We ran LDA on cubic Laves phase MgZn$_{2}$ (remark: doubtful) and found that its density of states within about 0.4 eV of the Fermi energy is 0.227 states/eV per atom.

When InBAs$_{2}$ (space group P$\bar{4}$m2, tetragonal) is calculated with GGA-PBE, the average volume per atom is 20.9 Å³/atom.

When neutral V$_\text{Al}$ (site 1 of 3) in TiAl$_{3}$O$_{6}$ (space group R3, rhombohedral) (40-atom supercell) is calculated with r²SCAN+D3(BJ) (remark: doubtful), the density of states within about 0.4 eV of the Fermi energy is 0.116 states/eV per atom and the spin polarization near the Fermi level is 82.89 %.

We ran LDA on the (001) surface of NiBi$_{2}$ (space group C2/m, monoclinic) (t$_{film}$ = 5.5 Å) and found that its work function Φ is 4.23 eV.